Computed values

Ir2Co3Ag (space group P3m1), (11-20) surface, 5.3 Å film by HSE06 hybrid DFT → work function 4.52 eV
AlFe3Ge (space group R-3m), (10-11) facet, 4.2 Å thick by HSE06 hybrid DFT (remark: doubtful) → work function 4.40 eV
BiPdMg2 (space group P4/mmm), (110) facet, 7.0 Å thick by r2SCAN meta-GGA → work function 3.89 eV
AlTi (space group Pmma), (010) facet, 5.8 Å thick by mBEEF → work function 4.11 eV
Ga2TiZr2 (space group P4/mbm), (100) facet, 3.5 Å thick by BEEF-vdW → work function 4.03 eV
TiTaB3 (space group Cmcm), (001) surface, 9.2 Å film by optB88-vdW → work function 4.24 eV
NiFe4 (space group R-3m), (10-11) facet, 6.3 Å thick by r2SCAN meta-GGA → work function 4.29 eV
TcCs2Br6 (space group Fm-3m), (110) facet, 7.4 Å thick by HSE06 hybrid DFT → work function 5.78 eV
Ba2Sr6Ca (space group C2/m), (100) surface, 18.7 Å film by HSEsol → work function 2.48 eV
Ga3Co4V, thin (100)-oriented layer, thickness ≈ 8 Å, indexed as {110} in the underlying cubic cell, Ru substituted for the outermost Co by r2SCAN meta-GGA → work function 4.79 eV
Ni2Sc3Mg2, thin (110)-oriented layer, ~11 Å thick, indexed on the ordered crystal's axes, outermost Mg replaced by Li by r2SCAN meta-GGA (remark: doubtful) → work function 3.34 eV
WIrO4 (space group Cmmm), (010) surface, 13.4 Å film by r2SCAN meta-GGA → work function 4.72 eV
Zr4CSb2As, thin (11-20)-oriented layer, approx. thickness 7 Å, Bi instead of the outermost Sb by HSE03 → work function 3.98 eV
PdRh, thin (0001)-oriented layer, ~9 Å slab cut parallel to the {0001} planes of the hexagonal parent structure by rVV10 → work function 5.38 eV
hexagonal ZrO (space group P-62m), (10-11) facet, 5.2 Å thick by DFT-LDA → work function 3.51 eV
WSb2S (space group C2/m), (110) facet, 15.6 Å thick by HSE06 hybrid DFT → work function 4.46 eV